Calculated properties

DFT-HSE06 predicts that FrVS₂ (space group C2/c, no. 15) has a calculated least direct gap of 1.76 eV, a calculated band gap with spin-orbit coupling of 1.60 eV and a calculated least direct gap with spin-orbit coupling of 1.76 eV.
DFT-HSE06 gives SrPbMnBr₆ (space group P3̄1c, no. 163) a calculated least direct gap of 4.06 eV and a calculated band gap with spin-orbit coupling of 3.26 eV.
DFT-r2SCAN predicts that Na2SrThO4 (space group P2/m) has a calculated least direct gap of 4.20 eV and a calculated band gap with spin-orbit coupling of 3.88 eV.
DFT-HSE06 gives Cs2AgYbCl6 (space group Fm-3m) a calculated least direct gap of 2.59 eV.
r²SCAN+rVV10 gives (C₆H₁₈N₂)Cl₂ (space group P1̄, no. 2) a calculated least direct gap of 6.07 eV.
DFT-r2SCAN predicts that SrAl2Ge2O8 (space group C2/c) has a calculated least direct gap of 4.60 eV.
r²SCAN+rVV10 gives RbAmI₆ (space group P1̄, no. 2) a calculated least direct gap of 0.22 eV and a calculated band gap with spin-orbit coupling of 0.08 eV.
DFT-HSE06 predicts that Np2Zr2O5Se2 (space group I4/mmm) has a calculated least direct gap of 1.56 eV.
DFT-HSE06 predicts that MnSnCl4 (space group Pmn21) has a calculated least direct gap of 4.26 eV and a calculated band gap with spin-orbit coupling of 4.08 eV.
DFT-HSE06 gives Cs₂CuMnS₄ (space group Fddd, no. 70) a calculated least direct gap of 1.01 eV.
DFT-HSE06 gives Li₂Cr₂(HPO₄)₃(PO₄) (space group P1, no. 1) a calculated least direct gap of 0.25 eV.
DFT-HSE06 predicts that KNpF₆ (space group Fm3̄m, no. 225) has a calculated least direct gap of 3.53 eV.
DFT-HSE06 gives Th₂PuN₅ (space group C2/c, no. 15) a calculated least direct gap of 1.39 eV.
DFT-r2SCAN predicts that Na₂UTiO₆ (space group R3, no. 146) has a calculated least direct gap of 2.52 eV and a calculated band gap with spin-orbit coupling of 2.07 eV.
DFT-HSE06 gives bismuth trioxide (space group P4₂/nmc, no. 137) a calculated least direct gap of 2.58 eV, a calculated band gap with spin-orbit coupling of 2.30 eV and a calculated least direct gap with spin-orbit coupling of 2.47 eV. Measurements on Bi2O3 (P21/c) find a band gap of 2.9 eV. Measurements on Bi2O3 (β, tetragonal, P-421c) find a band gap of 2.58 eV.
DFT-HSE06 predicts that LiFeW₂O₈ (space group C2/c, no. 15) has a calculated least direct gap of 3.73 eV and a calculated band gap with spin-orbit coupling of 3.71 eV.
DFT-HSE06 gives Sr₃P₃O₁₀Cl (space group Pnma, no. 62) a calculated least direct gap of 7.04 eV and a calculated band gap with spin-orbit coupling of 7.04 eV.
DFT-HSE06 gives xenotime terbium orthophosphate (remark: 4f levels left out) a calculated least direct gap of 7.97 eV.
DFT-HSE06 gives PrMoO₄Cl (space group P2₁/c, no. 14) (remark: 4f levels left out) a calculated least direct gap of 4.04 eV.
r²SCAN+U predicts that TiSn₂V₃(PO₄)₆ (space group P1, no. 1) has a calculated least direct gap of 0.61 eV and a calculated band gap with spin-orbit coupling of 0.59 eV.
DFT-r2SCAN gives α-ZnP2O6 (space group C2/c) a calculated least direct gap of 5.77 eV.
DFT-HSE06 predicts that EuZn₂Si₂O₇ (space group Cmcm, no. 63) has a calculated least direct gap of 1.95 eV.
DFT-HSE06 predicts that ZnFeNpO₆ (space group P3̄1c, no. 163) has a calculated least direct gap of 2.54 eV and a calculated band gap with spin-orbit coupling of 2.38 eV.
DFT-HSE06 gives Ca2TeO5 (space group C2/c) a calculated least direct gap of 4.67 eV, a calculated band gap with spin-orbit coupling of 4.48 eV and a calculated least direct gap with spin-orbit coupling of 4.68 eV.